Calculated properties

MACE-MPA-0+D3(BJ) (machine-learned potential) run on MgZn5O6 (No. 8) finished: formation energy per atom = -1.79 eV atom⁻¹
PBE run on AuCuSn2 (No. 164) (remark: doubtful: it includes the strain energy of another functional's geometry) finished: formation energy per atom = -0.10 eV atom⁻¹
PBEsol run on L12 LaPd3 (No. 221) finished: formation energy per atom = -0.77 eV atom⁻¹
LDA run on Si3GeC2O4 (C2), sheet, 1 layer (remark: doubtful: it includes the strain energy of another functional's geometry) finished: formation energy per atom = -1.47 eV atom⁻¹
PBE+D3(BJ) run on NbBiCl (No. 156) finished: formation energy per atom = -0.47 eV atom⁻¹
PBEsol run on Li3Ga2 (No. 166) finished: formation energy per atom = -0.32 eV atom⁻¹
PBEsol run on In2GaN3 (P3m1) finished: formation energy per atom = -0.16 eV atom⁻¹
r2SCAN+SOC run on In3Ga3Sb2As4 (No. 8) (remark: doubtful: it includes the strain energy of another functional's geometry) finished: formation energy per atom = -0.32 eV atom⁻¹